Relaxed structures from a DFT study of Y on Hf's site next to a vacancy of O in HfO2 (P21/c)

They can include metastable forms and reference structures, such as a clean host or a free molecule. Learned potentials proposed many of the starting structures, and made any amorphous part.

A periodic cell (Hf47O95Y, charge +1), relaxed in HSE06:
143
Lattice="-4.2463 10.3485 -5.2284 4.2463 10.3485 5.2284 11.134 -5.1742 -5.2284" pbc="T T T"
Hf 7.805 7.544 -8.928
O 6.164 6.482 -8.014
O 6.597 3.855 -7.797
O 6.687 9.101 -7.729
O 8.609 6.867 -7.112
O 3.388 6.895 -7.039
O 8.508 1.831 -6.941
Hf 5.079 2.78 -6.759
Hf -0.014 7.97 -6.752
Hf 5.108 7.984 -6.757
Y 7.241 5.393 -6.365
Hf 7.342 0.214 -6.298
Hf 2.219 5.383 -6.327
Hf 2.22 10.565 -6.315
Hf 7.339 10.554 -6.311
O 9.081 -0.847 -6.047
O 3.931 4.296 -6.032
O 3.933 9.481 -6.028
O 9.059 9.474 -6.016
O -1.244 9.39 -5.94
O 10.909 -3.858 -5.36
O 5.766 11.686 -5.355
O 5.761 1.303 -5.348
O 10.953 1.301 -5.34
O 11.004 3.885 -5.254
O 0.65 6.502 -5.342
O 10.867 6.515 -5.31
O 5.711 6.555 -5.291
O 0.642 11.67 -5.338
O 10.897 11.693 -5.334
O 6.198 3.783 -5.096
O 1.119 9.022 -5.122
O 6.263 9.033 -5.113
O -2.135 11.268 -4.478
O 8.084 0.862 -4.417
O 2.954 6.029 -4.433
O 8.158 6.022 -4.434
O 2.961 11.225 -4.43
O 8.093 11.239 -4.444
Hf 9.8 -0.229 -4.139
Hf 4.673 4.947 -4.133
Hf -0.453 10.147 -4.134
Hf 4.685 10.136 -4.147
Hf 9.798 10.134 -4.136
Hf 9.788 15.302 -4.144
Hf 9.845 5.072 -3.974
Hf 12.02 2.347 -3.692
Hf 6.902 2.367 -3.706
Hf 6.907 7.532 -3.702
Hf 1.824 7.553 -3.735
Hf 12.049 7.582 -3.686
Hf 1.782 12.722 -3.702
Hf 6.887 12.722 -3.711
Hf 12 12.762 -3.678
O 8.637 3.48 -3.493
O 8.603 -1.697 -3.415
O 3.48 3.466 -3.398
O 3.509 8.632 -3.42
O 8.62 8.639 -3.403
O 3.487 13.815 -3.412
O 8.562 13.826 -3.413
O -1.631 13.853 -3.407
O -1.749 8.844 -3.158
O 5.335 1.254 -2.726
O 10.45 1.265 -2.74
O 0.207 6.428 -2.741
O 5.334 6.419 -2.709
O 10.488 6.461 -2.659
O 0.212 11.6 -2.719
O 5.314 11.598 -2.73
O 10.494 11.59 -2.725
O 5.322 16.776 -2.726
O 5.795 -1.256 -2.498
O 0.691 3.925 -2.509
O 5.809 3.909 -2.494
O 10.953 3.936 -2.498
O 0.711 9.065 -2.53
O 5.81 9.076 -2.502
O 10.934 9.089 -2.483
O 0.695 14.28 -2.491
O 5.797 14.263 -2.505
O 12.766 1.699 -1.852
O 2.54 1.67 -1.843
O 7.649 1.727 -1.816
O 2.515 6.869 -1.833
O 7.664 6.864 -1.835
O 12.793 6.894 -1.807
O 7.635 12.029 -1.835
O 2.51 12.053 -1.807
O 2.525 17.215 -1.829
Hf -0.769 7.806 -1.623
Hf -0.872 2.799 -1.523
Hf 4.246 2.785 -1.532
Hf 9.359 2.799 -1.538
Hf 4.231 7.967 -1.523
Hf 9.348 7.997 -1.503
Hf 4.233 13.148 -1.533
Hf -0.897 13.167 -1.533
Hf 1.333 0.211 -1.089
Hf 1.389 5.343 -1.07
Hf 6.46 5.386 -1.089
Hf 1.314 10.579 -1.099
Hf 6.442 10.555 -1.089
Hf 1.33 15.755 -1.071
Hf 11.607 5.405 -1.045
O 3.069 4.271 -0.779
O 8.188 4.305 -0.821
O 13.298 4.286 -0.789
O 2.987 9.435 -0.787
O 8.149 9.452 -0.775
O 3.037 14.644 -0.784
O 4.89 6.506 -0.11
O 10.011 6.519 -0.096
O 4.867 11.668 -0.12
O 0.248 3.833 0.11
O 5.381 3.838 0.118
O 10.485 3.848 0.104
O 5.335 9.018 0.109
O 10.491 9.03 0.118
O 0.253 14.214 0.134
O 5.364 14.179 0.099
O 0.245 19.368 0.109
O 2.106 6.064 0.797
O 7.21 6.065 0.786
O 12.325 6.059 0.806
O 2.029 11.201 0.799
O 7.204 11.238 0.775
O 2.116 16.471 0.832
Hf 3.823 4.962 1.102
Hf 8.919 4.965 1.081
Hf 3.774 10.134 1.083
Hf 8.914 10.141 1.091
Hf 3.803 15.293 1.058
Hf 6.021 7.549 1.529
Hf 11.136 7.556 1.539
Hf 6.023 12.711 1.522
O 2.557 8.658 1.812
O 7.709 8.67 1.847
O 2.624 13.813 1.809
O 4.448 6.441 2.51
O 4.446 11.609 2.489
O 4.895 9.092 2.718
Hf 3.35 7.975 3.696

A periodic cell (Hf47O95Y, net moment 1 μB), relaxed in HSE06:
143
Lattice="-4.2463 10.3485 -5.2284 4.2463 10.3485 5.2284 11.134 -5.1742 -5.2284" pbc="T T T"
Hf 7.753 7.6 -9.008
O 6.283 6.488 -8
O 6.616 3.841 -7.807
O 6.702 9.096 -7.738
O 3.416 6.872 -7.054
O 8.515 1.726 -7.036
Hf 5.091 2.789 -6.764
Hf -0.008 7.987 -6.752
Hf 5.124 7.975 -6.746
Hf 7.334 0.214 -6.321
Y 7.337 5.343 -6.327
Hf 2.214 5.388 -6.321
Hf 2.216 10.561 -6.314
Hf 7.34 10.562 -6.316
O 9.054 -0.875 -6.029
O 3.917 4.291 -6.025
O 9.201 4.327 -6.031
O 9.026 9.391 -6.007
O -1.195 9.487 -6.014
O 3.93 9.464 -6.024
O 10.898 -3.835 -5.374
O 5.769 11.681 -5.351
O 5.761 1.309 -5.348
O 10.902 1.331 -5.345
O 0.639 6.507 -5.35
O 10.908 6.528 -5.346
O 5.702 6.554 -5.284
O 0.641 11.676 -5.335
O 10.897 11.681 -5.34
O 6.189 3.798 -5.094
O 1.118 9.019 -5.114
O 6.258 9.037 -5.116
O 8.099 11.241 -4.453
O 8.081 0.886 -4.434
O 2.939 6.041 -4.429
O 8.174 6.156 -4.427
O -2.196 11.223 -4.368
O 2.96 11.222 -4.432
Hf 9.783 -0.2 -4.143
Hf 4.668 4.967 -4.14
Hf 9.814 4.966 -4.142
Hf -0.462 10.134 -4.129
Hf 4.678 10.127 -4.141
Hf 9.792 10.124 -4.133
Hf 9.802 15.299 -4.147
Hf 6.885 2.371 -3.698
Hf 12.036 2.372 -3.698
Hf 1.778 7.548 -3.708
Hf 6.9 7.542 -3.699
Hf 12.032 7.545 -3.696
Hf 1.782 12.709 -3.705
Hf 6.89 12.719 -3.712
Hf 12.015 12.721 -3.698
O 8.617 -1.697 -3.407
O 3.478 3.473 -3.392
O 8.599 3.487 -3.419
O -1.64 8.63 -3.416
O 3.493 8.634 -3.412
O 8.595 8.682 -3.369
O -1.649 13.784 -3.36
O 3.483 13.811 -3.414
O 8.562 13.841 -3.411
O 5.323 1.257 -2.723
O 10.453 1.26 -2.73
O 0.215 6.427 -2.737
O 5.33 6.424 -2.703
O 10.473 6.432 -2.719
O 0.186 11.613 -2.718
O 5.318 11.603 -2.734
O 10.448 11.574 -2.727
O 5.333 16.785 -2.728
O 5.81 -1.254 -2.498
O 0.679 3.921 -2.504
O 5.801 3.917 -2.486
O 10.934 3.912 -2.495
O 0.685 9.095 -2.507
O 5.8 9.094 -2.497
O 10.939 9.078 -2.501
O 0.682 14.275 -2.491
O 5.793 14.266 -2.502
O 2.513 1.711 -1.8
O 7.645 1.706 -1.818
O 12.791 1.687 -1.823
O 2.523 6.883 -1.815
O 7.645 6.877 -1.808
O 12.784 6.874 -1.826
O 7.638 12.037 -1.834
O 2.509 12.059 -1.818
O 2.52 17.248 -1.808
Hf -0.9 2.807 -1.548
Hf 4.232 2.8 -1.522
Hf 9.355 2.808 -1.533
Hf -0.876 7.97 -1.529
Hf 4.239 7.972 -1.525
Hf 9.356 7.975 -1.522
Hf 4.232 13.146 -1.53
Hf -0.813 13.19 -1.515
Hf 1.33 0.21 -1.088
Hf 1.339 5.397 -1.096
Hf 6.456 5.389 -1.079
Hf 11.587 5.389 -1.084
Hf 1.337 10.551 -1.08
Hf 6.458 10.557 -1.086
Hf 1.352 15.759 -1.074
O 3.033 4.277 -0.771
O 8.168 4.292 -0.791
O 13.3 4.285 -0.79
O 3.061 9.476 -0.803
O 8.165 9.457 -0.776
O 3.053 14.649 -0.804
O 4.877 6.496 -0.1
O 10.018 6.5 -0.109
O 4.891 11.675 -0.12
O 5.355 3.839 0.128
O 10.483 3.845 0.11
O 0.229 3.86 0.095
O 0.307 9.017 0.135
O 5.368 9.01 0.116
O 10.493 9.012 0.114
O 0.248 14.207 0.113
O 5.364 14.186 0.11
O 0.245 19.371 0.096
O 2.077 6.04 0.799
O 7.203 6.054 0.806
O 12.347 6.068 0.787
O 2.084 11.226 0.797
O 7.208 11.233 0.797
O 2.083 16.396 0.802
Hf 3.787 4.957 1.093
Hf 8.919 4.96 1.089
Hf 3.797 10.134 1.084
Hf 8.92 10.132 1.086
Hf 3.803 15.31 1.08
Hf 6.022 7.548 1.531
Hf 11.155 7.547 1.528
Hf 6.024 12.722 1.529
O 2.621 8.634 1.821
O 7.733 8.645 1.828
O 2.611 13.815 1.808
O 4.455 6.428 2.506
O 4.454 11.605 2.489
O 4.932 9.097 2.728
Hf 3.358 7.974 3.7

A periodic cell (Hf47O95Y, charge -1), relaxed in HSE06:
143
Lattice="-4.2463 10.3485 -5.2284 4.2463 10.3485 5.2284 11.134 -5.1742 -5.2284" pbc="T T T"
Hf 7.793 7.553 -8.925
O 6.179 6.466 -8.022
O 6.609 3.835 -7.807
O 6.688 9.101 -7.731
O 8.572 6.959 -7.091
O 8.5 1.761 -6.998
O 3.399 6.879 -7.046
Hf 5.09 2.79 -6.762
Hf 5.139 7.944 -6.754
Hf -0.013 7.977 -6.749
Hf 7.341 0.21 -6.315
Y 7.415 5.303 -6.335
Hf 2.211 5.39 -6.316
Hf 2.224 10.558 -6.31
Hf 7.344 10.559 -6.315
O 9.061 -0.874 -6.032
O 3.911 4.292 -6.03
O -1.211 9.443 -5.99
O 3.934 9.454 -6.023
O 9.073 9.494 -6.031
O 10.908 -3.849 -5.366
O 5.761 1.293 -5.357
O 10.892 1.338 -5.338
O 0.637 6.508 -5.349
O 5.727 6.528 -5.292
O 10.919 6.528 -5.338
O 0.647 11.677 -5.346
O 5.766 11.676 -5.347
O 10.9 11.69 -5.339
O 6.173 3.768 -5.093
O 1.111 9.018 -5.098
O 6.267 9.021 -5.119
O 8.074 0.856 -4.421
O 2.944 6.045 -4.429
O 8.138 6.046 -4.362
O -2.157 11.24 -4.446
O 2.964 11.22 -4.431
O 8.086 11.232 -4.434
Hf 4.679 4.963 -4.151
Hf 9.799 -0.22 -4.138
Hf 9.81 4.947 -4.123
Hf -0.459 10.138 -4.122
Hf 4.679 10.116 -4.147
Hf 9.798 10.128 -4.141
Hf 9.795 15.305 -4.141
Hf 6.897 2.361 -3.711
Hf 12.029 2.366 -3.697
Hf 1.766 7.536 -3.691
Hf 6.909 7.514 -3.713
Hf 12.03 7.55 -3.698
Hf 1.779 12.722 -3.708
Hf 6.886 12.716 -3.706
Hf 12.009 12.73 -3.69
O 8.609 -1.704 -3.41
O 8.626 3.447 -3.426
O 3.486 3.464 -3.409
O 3.484 8.637 -3.407
O 8.618 8.642 -3.409
O -1.619 13.845 -3.436
O 3.492 13.809 -3.418
O 8.557 13.833 -3.411
O -1.696 8.713 -3.314
O 5.332 1.253 -2.734
O 10.456 1.255 -2.727
O 0.226 6.404 -2.74
O 5.329 6.42 -2.71
O 10.481 6.443 -2.711
O 0.217 11.615 -2.737
O 5.316 11.596 -2.731
O 10.458 11.578 -2.731
O 5.327 16.779 -2.73
O 5.802 -1.258 -2.492
O 0.686 3.903 -2.496
O 5.811 3.916 -2.496
O 10.946 3.905 -2.484
O 0.661 9.091 -2.482
O 5.804 9.086 -2.505
O 10.939 9.086 -2.495
O 0.7 14.281 -2.506
O 5.793 14.265 -2.498
O 2.532 1.693 -1.826
O 7.645 1.707 -1.81
O 12.779 1.705 -1.82
O 2.523 6.887 -1.813
O 7.638 6.893 -1.8
O 12.791 6.875 -1.819
O 7.632 12.041 -1.827
O 2.518 12.059 -1.818
O 2.521 17.23 -1.818
Hf -0.885 2.8 -1.527
Hf 4.235 2.807 -1.532
Hf 9.361 2.799 -1.528
Hf -0.93 8.041 -1.46
Hf 4.235 7.977 -1.53
Hf 9.36 7.971 -1.529
Hf 4.231 13.149 -1.527
Hf -0.886 13.165 -1.541
Hf 1.335 0.214 -1.089
Hf 1.326 5.396 -1.093
Hf 6.46 5.39 -1.089
Hf 11.589 5.393 -1.087
Hf 1.324 10.572 -1.084
Hf 6.455 10.553 -1.092
Hf 1.336 15.742 -1.078
O 3.053 4.305 -0.81
O 8.176 4.298 -0.804
O 13.301 4.291 -0.797
O 3.045 9.473 -0.798
O 8.171 9.462 -0.793
O 3.049 14.648 -0.798
O 4.894 6.513 -0.111
O 10.008 6.5 -0.113
O 4.891 11.677 -0.12
O 5.368 3.844 0.11
O 10.481 3.84 0.113
O 0.237 3.851 0.112
O 0.238 9.012 0.125
O 5.365 9.017 0.112
O 10.491 9.006 0.115
O 0.251 14.211 0.125
O 5.362 14.188 0.115
O 0.247 19.37 0.1
O 7.203 6.049 0.803
O 2.085 6.064 0.786
O 12.323 6.055 0.789
O 2.084 11.227 0.798
O 7.207 11.225 0.789
O 2.093 16.42 0.81
Hf 3.801 4.971 1.078
Hf 8.92 4.961 1.085
Hf 3.792 10.133 1.083
Hf 8.922 10.132 1.082
Hf 3.799 15.308 1.092
Hf 6.022 7.547 1.529
Hf 11.152 7.546 1.532
Hf 6.026 12.719 1.525
O 2.61 8.642 1.818
O 7.73 8.646 1.827
O 2.614 13.816 1.818
O 4.45 6.438 2.503
O 4.456 11.602 2.49
O 4.928 9.092 2.723
Hf 3.356 7.979 3.7

A periodic cell (Hf47O95Y, charge +1), relaxed in DD-r2SCAN (22% exact exchange):
143
Lattice="-4.2408 10.328 -5.2028 4.2408 10.328 5.2028 11.0645 -5.164 -5.2028" pbc="T T T"
Hf 7.738 7.534 -8.885
O 6.105 6.467 -7.969
O 6.54 3.848 -7.764
O 6.638 9.086 -7.696
O 8.534 6.877 -7.059
O 3.335 6.904 -6.985
O 8.429 1.85 -6.884
Hf 5.034 2.771 -6.725
Hf -0.032 7.951 -6.719
Hf 5.067 7.963 -6.723
Hf 7.286 0.212 -6.267
Hf 2.187 5.37 -6.296
Y 7.197 5.371 -6.334
Hf 2.19 10.541 -6.284
Hf 7.284 10.531 -6.281
O 9.034 -0.821 -6.037
O 3.907 4.311 -6.022
O 3.911 9.483 -6.018
O 9.013 9.478 -6.005
O -1.245 9.388 -5.925
O 10.832 -3.847 -5.329
O 5.71 1.302 -5.318
O 10.875 1.302 -5.308
O 0.624 6.493 -5.311
O 5.664 6.541 -5.262
O 10.788 6.503 -5.28
O 0.616 11.65 -5.307
O 5.716 11.665 -5.324
O 10.822 11.673 -5.302
O 10.952 3.878 -5.226
O 6.154 3.77 -5.073
O 1.104 9.003 -5.1
O 6.223 9.011 -5.093
O 8.016 0.839 -4.376
O 2.91 5.996 -4.392
O 8.094 5.994 -4.392
O -2.151 11.231 -4.441
O 2.919 11.183 -4.39
O 8.024 11.196 -4.402
Hf 9.741 -0.225 -4.118
Hf 4.639 4.941 -4.113
Hf -0.461 10.131 -4.114
Hf 4.651 10.119 -4.127
Hf 9.739 10.118 -4.115
Hf 9.727 15.276 -4.123
Hf 9.787 5.063 -3.951
Hf 11.947 2.349 -3.676
Hf 6.856 2.365 -3.689
Hf 1.801 7.541 -3.716
Hf 6.86 7.521 -3.685
Hf 11.976 7.57 -3.668
Hf 1.76 12.701 -3.684
Hf 6.838 12.7 -3.693
Hf 11.926 12.74 -3.659
O 8.598 3.455 -3.492
O 8.566 -1.715 -3.417
O 3.466 3.439 -3.4
O 3.495 8.596 -3.422
O 8.583 8.602 -3.404
O -1.617 13.807 -3.409
O 3.472 13.769 -3.412
O 8.522 13.777 -3.416
O -1.75 8.824 -3.145
O 5.295 1.25 -2.708
O 10.384 1.261 -2.722
O 0.19 6.415 -2.722
O 5.292 6.405 -2.692
O 0.195 11.576 -2.701
O 5.27 11.573 -2.711
O 10.428 11.567 -2.706
O 5.281 16.742 -2.708
O 10.424 6.447 -2.639
O 5.765 -1.25 -2.49
O 0.686 3.92 -2.501
O 5.779 3.904 -2.486
O 10.898 3.93 -2.488
O 0.701 9.049 -2.52
O 5.779 9.06 -2.495
O 10.879 9.075 -2.476
O 5.765 14.237 -2.497
O 0.691 14.256 -2.484
O 2.509 1.687 -1.817
O 7.592 1.744 -1.789
O 12.683 1.718 -1.824
O 2.481 6.878 -1.806
O 7.605 6.872 -1.808
O 12.71 6.903 -1.778
O 7.573 12.028 -1.806
O 2.476 12.05 -1.779
O 2.494 17.2 -1.805
Hf -0.776 7.792 -1.607
Hf -0.872 2.792 -1.514
Hf 4.221 2.778 -1.524
Hf 9.31 2.791 -1.529
Hf 4.207 7.949 -1.516
Hf 9.299 7.979 -1.495
Hf -0.893 13.141 -1.525
Hf 4.207 13.12 -1.524
Hf 1.32 0.209 -1.083
Hf 1.375 5.332 -1.066
Hf 6.423 5.373 -1.085
Hf 6.404 10.532 -1.084
Hf 1.301 10.555 -1.093
Hf 1.319 15.722 -1.066
Hf 11.545 5.392 -1.039
O 3.066 4.286 -0.795
O 8.16 4.319 -0.836
O 13.245 4.301 -0.804
O 2.985 9.439 -0.8
O 8.121 9.456 -0.79
O 3.033 14.635 -0.796
O 4.859 6.496 -0.105
O 9.954 6.51 -0.09
O 4.835 11.648 -0.114
O 0.253 3.825 0.105
O 5.36 3.829 0.113
O 10.438 3.839 0.099
O 5.315 9 0.105
O 10.446 9.011 0.113
O 0.259 14.184 0.129
O 5.344 14.15 0.094
O 0.249 19.328 0.105
O 2.082 6.034 0.81
O 7.162 6.033 0.8
O 12.25 6.026 0.822
O 2.002 11.157 0.816
O 7.155 11.195 0.79
O 2.098 16.426 0.846
Hf 3.808 4.957 1.096
Hf 8.878 4.959 1.077
Hf 3.759 10.119 1.08
Hf 8.874 10.126 1.086
Hf 3.789 15.266 1.055
Hf 5.993 7.538 1.521
Hf 11.084 7.546 1.531
Hf 5.995 12.69 1.514
O 2.565 8.621 1.785
O 7.691 8.634 1.82
O 2.63 13.766 1.782
O 4.426 6.428 2.503
O 4.423 11.585 2.483
O 4.886 9.077 2.701
Hf 3.344 7.957 3.679

A periodic cell (Hf47O95Y, net moment 1 μB), relaxed in DD-r2SCAN (22% exact exchange):
143
Lattice="-4.2408 10.328 -5.2028 4.2408 10.328 5.2028 11.0645 -5.164 -5.2028" pbc="T T T"
Hf 7.686 7.587 -8.964
O 6.216 6.479 -7.957
O 6.567 3.838 -7.774
O 6.652 9.081 -7.704
O 8.437 1.747 -6.981
O 3.361 6.881 -7.001
Hf 5.049 2.783 -6.73
Hf -0.028 7.968 -6.718
Hf 5.078 7.958 -6.713
Hf 7.277 0.213 -6.29
Y 7.288 5.336 -6.301
Hf 2.182 5.375 -6.289
Hf 2.183 10.538 -6.283
Hf 7.281 10.54 -6.284
O 9.005 -0.85 -6.019
O 3.894 4.305 -6.013
O 9.162 4.346 -6.023
O 8.974 9.39 -5.992
O -1.194 9.489 -6.002
O 3.906 9.468 -6.012
O 10.822 -3.826 -5.343
O 5.71 1.309 -5.316
O 10.825 1.33 -5.313
O 0.613 6.497 -5.317
O 5.652 6.545 -5.254
O 10.833 6.518 -5.313
O 0.614 11.656 -5.304
O 5.716 11.661 -5.319
O 10.819 11.659 -5.309
O 6.15 3.788 -5.073
O 1.102 8.999 -5.094
O 6.216 9.018 -5.094
O 8.013 0.864 -4.394
O 2.897 6.01 -4.388
O 8.105 6.123 -4.38
O 2.916 11.179 -4.391
O 8.031 11.201 -4.413
O -2.213 11.182 -4.329
Hf 9.724 -0.195 -4.122
Hf 4.634 4.961 -4.119
Hf 9.757 4.959 -4.12
Hf -0.471 10.117 -4.108
Hf 4.642 10.111 -4.119
Hf 9.732 10.108 -4.112
Hf 9.743 15.274 -4.126
Hf 6.838 2.37 -3.681
Hf 11.964 2.37 -3.679
Hf 1.756 7.537 -3.689
Hf 6.851 7.533 -3.678
Hf 11.959 7.534 -3.678
Hf 1.76 12.688 -3.686
Hf 6.842 12.698 -3.692
Hf 11.944 12.7 -3.681
O 8.576 -1.712 -3.409
O 3.465 3.446 -3.393
O 8.562 3.46 -3.421
O -1.627 8.592 -3.418
O 3.479 8.597 -3.412
O 8.554 8.647 -3.367
O -1.641 13.741 -3.36
O 3.47 13.763 -3.415
O 8.523 13.795 -3.412
O 5.281 1.253 -2.704
O 10.386 1.256 -2.711
O 0.198 6.413 -2.718
O 5.288 6.41 -2.684
O 10.406 6.419 -2.699
O 0.171 11.587 -2.7
O 5.277 11.579 -2.714
O 10.382 11.552 -2.708
O 5.29 16.75 -2.709
O 5.779 -1.249 -2.491
O 0.674 3.916 -2.496
O 5.771 3.912 -2.478
O 10.879 3.907 -2.487
O 0.681 9.079 -2.499
O 5.769 9.079 -2.488
O 10.884 9.065 -2.493
O 0.674 14.247 -2.483
O 5.763 14.241 -2.494
O 2.479 1.73 -1.772
O 7.586 1.725 -1.789
O 12.708 1.703 -1.795
O 2.489 6.891 -1.787
O 7.584 6.887 -1.776
O 12.7 6.882 -1.798
O 7.579 12.036 -1.805
O 2.476 12.058 -1.789
O 2.485 17.236 -1.778
Hf -0.9 2.799 -1.539
Hf 4.207 2.792 -1.514
Hf 9.304 2.8 -1.524
Hf -0.875 7.952 -1.521
Hf 4.213 7.954 -1.516
Hf 9.306 7.958 -1.513
Hf 4.207 13.117 -1.521
Hf -0.817 13.158 -1.508
Hf 1.318 0.207 -1.083
Hf 1.326 5.383 -1.091
Hf 6.418 5.376 -1.073
Hf 11.524 5.377 -1.078
Hf 1.324 10.527 -1.075
Hf 6.42 10.534 -1.079
Hf 1.338 15.724 -1.069
O 3.029 4.29 -0.785
O 8.139 4.306 -0.805
O 13.246 4.298 -0.804
O 3.057 9.48 -0.817
O 8.136 9.461 -0.789
O 3.049 14.642 -0.818
O 4.845 6.486 -0.093
O 9.961 6.49 -0.103
O 4.859 11.655 -0.113
O 0.233 3.85 0.089
O 5.334 3.83 0.123
O 10.437 3.837 0.105
O 0.312 8.994 0.13
O 5.346 8.99 0.112
O 10.447 8.994 0.108
O 0.251 14.177 0.108
O 5.343 14.156 0.105
O 0.25 19.33 0.091
O 2.053 6.008 0.814
O 7.153 6.02 0.823
O 12.273 6.037 0.802
O 2.06 11.184 0.813
O 7.158 11.19 0.814
O 2.058 16.341 0.818
Hf 3.772 4.951 1.089
Hf 8.879 4.955 1.085
Hf 3.781 10.118 1.08
Hf 8.88 10.116 1.082
Hf 3.788 15.283 1.076
Hf 5.993 7.537 1.524
Hf 11.1 7.536 1.52
Hf 5.995 12.701 1.521
O 2.628 8.596 1.795
O 7.714 8.607 1.801
O 2.618 13.767 1.78
O 4.433 6.413 2.499
O 4.432 11.581 2.483
O 4.92 9.082 2.71
Hf 3.353 7.956 3.683

A periodic cell (Hf47O95Y, charge -1), relaxed in DD-r2SCAN (22% exact exchange):
143
Lattice="-4.2408 10.328 -5.2028 4.2408 10.328 5.2028 11.0645 -5.164 -5.2028" pbc="T T T"
Hf 7.725 7.544 -8.881
O 6.118 6.452 -7.976
O 6.557 3.829 -7.773
O 6.637 9.088 -7.698
O 3.346 6.887 -6.992
O 8.489 6.976 -7.032
O 8.422 1.777 -6.945
Hf 5.046 2.783 -6.726
Hf 5.095 7.926 -6.719
Hf -0.032 7.959 -6.716
Hf 7.283 0.209 -6.284
Y 7.364 5.289 -6.304
Hf 2.179 5.377 -6.283
Hf 2.191 10.534 -6.278
Hf 7.286 10.537 -6.283
O 9.013 -0.849 -6.019
O 3.887 4.306 -6.018
O -1.208 9.448 -5.98
O 3.909 9.456 -6.01
O 9.027 9.501 -6.02
O 10.831 -3.837 -5.333
O 5.709 1.294 -5.323
O 10.815 1.338 -5.304
O 0.61 6.498 -5.315
O 5.677 6.519 -5.262
O 10.84 6.517 -5.304
O 0.619 11.658 -5.313
O 5.713 11.656 -5.314
O 10.824 11.669 -5.306
O 6.131 3.759 -5.071
O 1.096 8.999 -5.077
O 6.226 9.002 -5.097
O 8.006 0.838 -4.381
O 2.901 6.014 -4.387
O -2.178 11.196 -4.4
O 2.919 11.179 -4.389
O 8.016 11.189 -4.391
O 8.069 6.013 -4.317
Hf 9.739 -0.214 -4.116
Hf 9.752 4.939 -4.102
Hf 4.645 4.958 -4.129
Hf -0.467 10.123 -4.101
Hf 4.644 10.1 -4.125
Hf 9.738 10.113 -4.119
Hf 9.735 15.279 -4.12
Hf 6.848 2.36 -3.689
Hf 11.956 2.366 -3.677
Hf 1.743 7.526 -3.671
Hf 6.861 7.505 -3.694
Hf 11.956 7.539 -3.679
Hf 1.756 12.701 -3.689
Hf 6.837 12.695 -3.687
Hf 11.937 12.707 -3.673
O 8.569 -1.719 -3.41
O 3.472 3.438 -3.409
O 8.586 3.42 -3.423
O 3.469 8.601 -3.407
O 8.579 8.606 -3.411
O -1.604 13.793 -3.439
O 3.478 13.762 -3.418
O 8.518 13.786 -3.412
O -1.682 8.673 -3.319
O 5.289 1.249 -2.713
O 10.389 1.252 -2.706
O 0.205 6.395 -2.718
O 5.286 6.407 -2.69
O 10.413 6.429 -2.691
O 0.199 11.592 -2.716
O 5.273 11.572 -2.711
O 10.389 11.555 -2.711
O 5.285 16.745 -2.71
O 5.771 -1.252 -2.484
O 0.68 3.901 -2.487
O 5.78 3.911 -2.487
O 10.89 3.901 -2.476
O 0.657 9.077 -2.475
O 5.774 9.071 -2.497
O 10.883 9.072 -2.487
O 5.762 14.241 -2.489
O 0.695 14.257 -2.498
O 2.497 1.714 -1.796
O 7.586 1.725 -1.78
O 12.694 1.726 -1.79
O 2.488 6.895 -1.784
O 7.578 6.903 -1.77
O 12.706 6.884 -1.789
O 7.572 12.04 -1.797
O 2.484 12.057 -1.789
O 2.487 17.218 -1.79
Hf -0.886 2.793 -1.517
Hf 4.21 2.8 -1.522
Hf 9.31 2.792 -1.518
Hf -0.927 8.021 -1.453
Hf 4.209 7.959 -1.521
Hf 9.309 7.953 -1.52
Hf -0.885 13.137 -1.531
Hf 4.206 13.121 -1.518
Hf 1.321 0.212 -1.082
Hf 1.313 5.384 -1.085
Hf 6.422 5.377 -1.083
Hf 11.525 5.38 -1.08
Hf 1.311 10.549 -1.078
Hf 6.417 10.53 -1.085
Hf 1.323 15.709 -1.073
O 3.048 4.319 -0.823
O 8.147 4.312 -0.817
O 13.246 4.306 -0.811
O 3.041 9.476 -0.811
O 8.142 9.467 -0.807
O 3.045 14.641 -0.811
O 4.862 6.503 -0.104
O 9.95 6.491 -0.105
O 4.858 11.658 -0.112
O 0.241 3.842 0.108
O 5.346 3.836 0.106
O 10.434 3.832 0.109
O 0.245 8.993 0.12
O 5.343 8.998 0.108
O 10.445 8.988 0.11
O 0.254 14.181 0.12
O 5.341 14.16 0.111
O 0.251 19.33 0.095
O 2.06 6.031 0.804
O 7.153 6.016 0.819
O 12.249 6.023 0.805
O 2.059 11.185 0.815
O 7.157 11.182 0.806
O 2.069 16.367 0.825
Hf 3.786 4.965 1.075
Hf 8.879 4.956 1.082
Hf 3.777 10.118 1.08
Hf 8.881 10.116 1.079
Hf 3.783 15.282 1.089
Hf 5.993 7.536 1.522
Hf 11.099 7.535 1.525
Hf 5.997 12.698 1.519
O 2.616 8.604 1.792
O 7.711 8.608 1.8
O 2.619 13.769 1.792
O 4.427 6.424 2.497
O 4.433 11.579 2.485
O 4.917 9.078 2.705
Hf 3.351 7.961 3.684
